Compound & Symmetry & expt. & Method & Formation energy from the elements [eV/atom] \\
\hline
SrPdP & P63/mmc & - & DFT (r2SCAN) & -1.1 \\
TaNb4Sb2Te2 & Cm & - & r2SCAN+rVV10 & -0.4 \\
LiBH4 & I-4 & LiBH4 (Pnma): formation enthalpy -45.6 kcal/mol, or -0.33 eV/atom (298 K) & DFT (PBE) & -0.3 \\
Na2TeO4 & Pbam & Na2TeO4 (phase not stated): formation enthalpy -1270.7 kJ/mol (298 K) & DFT (r2SCAN) & -1.5 \\
Ge2HLa2N & Amm2 & - & DFT (r2SCAN) & -0.9 \\
Ba2O8SiTi2 & Pc & - & DFT (r2SCAN) & -3.3 \\
BaCaGe & P4/nmm & - & r2SCAN+rVV10 & -0.7 \\
Nb5V8 & R3m & - & DFT (PBE) & 0.0 \\
BBeCu5F16Li & P-1 & - & r2SCAN+rVV10 & -2.4 \\
As3LiSi2 & Cc & - & r2SCAN+D4 & -0.3 \\
BrClPd & P21 & - & rev-vdW-DF2 & -0.5 \\
Y5Ir3 & P63/mcm & - & DFT (r2SCAN) & -0.8 \\
PbS2Zr & P63/mmc & - & DFT (r2SCAN) & -1.3 \\
AsCaPd & I41md & - & DFT (PBEsol) & -1.0 \\
CsHO4W & P21/c & - & DFT (r2SCAN) & -2.0 \\
Ba2NO3Ta & Immm & - & r2SCAN+rVV10 & -2.8 \\
BaBiSnZn2 & P4/nmm & - & r2SCAN+rVV10 & -0.5 \\
Ba3Cl8Pb & I4/mmm & - & r2SCAN+rVV10 & -2.6 \\
HgI2Sn & P-3m1 & - & r2SCAN+rVV10 & -0.1 \\
MgO6Pb2U & R3 & - & DFT (r2SCAN) & -2.4 \\
CsCl-type rubidium chloride & - & RbCl (B1, Fm-3m): formation enthalpy -435.4 kJ/mol, or -2.256 eV/atom (298.15 K) & r2SCAN+rVV10 & -2.3 \\
BEuN & Cmcm & - & DFT (r2SCAN) & -1.1 \\
Li9Hg & P4/mmm & - & DFT (r2SCAN) & -0.1 \\
Pb3GeS4 & P213 & - & r2SCAN+rVV10 & -0.6 \\